First-principles data

BaSi3 (P63/mmc) by PBE => theoretical energy band gap 0.00 eV
tetragonal LiYO2 by the Bethe-Salpeter equation (on r2SCAN's bands) => Bethe-Salpeter binding energy Eb of the first singlet exciton 0.442 eV, first bright exciton energy above S1 0.000 meV, splitting between the lowest singlet and the first non-dark singlet 0.000 meV, total oscillator strength f_tot of the first bright exciton 1.91 per nm³, oscillator strength f of the lowest-energy bright exciton, maximized over light polarization 2.9 per nm³, E(S1) − E(T1) 232.9 meV
rhombohedral LiSbO3 (lithium antimonate) (R3c) by a calculation of effective masses (r2SCAN on HSE06's structure, without spin-orbit coupling) => hole effective mass in the lightest direction 2.49 mₑ, hole effective mass in the heaviest direction 3.15 mₑ, vertical energy spacing from the valence band edge to the next band below 0.17 eV, smallest splitting between the lowest and next conduction bands near the conduction band minimum 4.78 eV, minimum energy spacing between the highest and second-highest valence bands near the band edge 0.00 eV
HgSi6O12 (R-3) by r2SCAN => magnetic moment 0.00 μB per atom
tetragonal ordered Mg0.5Zn0.5Te (P-4m2) by an optimally tuned hybrid (PBE-based) => tuned percentage of short-range HF exchange 39.2 %, quadratic spread of the Wannier function used to tune the functional 2.88 Å²
rhombohedral Zr2B2N (R-3m) by r2SCAN => ΔEf -1.37 eV per atom
monoclinic Hg3Ge3Si5O17 (C2) by r2SCAN with independent particles and HSE06's gap, at 589 nm => optical birefringence at λ = 589 nm (provided ħω is below the direct bandgap) 0.608, refractive index n at 589 nm (below the direct band gap) 2.04
Ni3RhH4 (Pm-3m) by r2SCAN => lowest optical phonon frequency 100 cm⁻¹, frequency of the highest optical mode at q = 0 neglecting LO–TO splitting 769 cm⁻¹, ν(H) with the other atoms fixed 554 cm⁻¹